Crystal & Space group & Method & Remark & net magnetic moment μ [μ_B/atom] \\
\hline
scandium titanium oxide Sc$_{2}$Ti$_{6}$O & P$\bar{3}$m1, no. 164 & DFT-r2SCAN & - & 0.00 \\
Te$_{2}$O$_{5}$ & P2$_{1}$, no. 4 & DFT-r2SCAN & - & 0.00 \\
Co3NiAlGe3 & R3 & DFT-r2SCAN & - & 0.00 \\
gadolinium telluride Gd$_{4}$Te$_{7}$ & P$\bar{4}$m2, no. 115 & r2SCAN+rVV10 & the magnetic order is undecided & 0.00 \\
Ta4Nb4Re & C2/m & DFT-r2SCAN & - & 0.00 \\
calcium gallium hydride CaGa$_{2}$H$_{2}$ & P$\bar{3}$m1, no. 164 & rev-vdW-DF2 & - & 0.00 \\
mercury beryllium sulfide HgBeS$_{2}$ & Pna2$_{1}$, no. 33 & r2SCAN+rVV10 & - & 0.00 \\
silver magnesium gallium selenide AgMg$_{2}$GaSe$_{4}$ & Pmn2$_{1}$, no. 31 & r2SCAN+rVV10 & - & 0.00 \\